{"compound": "cubic BAs", "space_group": "F-43m", "system": "Ga substituting for B, 1 in 16", "method": "r2SCAN meta-GGA", "remark": "doubtful", "substitutional energy [eV]": 0.75}
{"compound": "rhombohedral CaBi2TiO6", "space_group": "R3", "system": "point defect Hf_Bi (3-fold site), 1 out of 6", "method": "HSE06 hybrid DFT", "remark": "doubtful: two programs disagree under PBEsol", "substitutional energy [eV]": -5.47}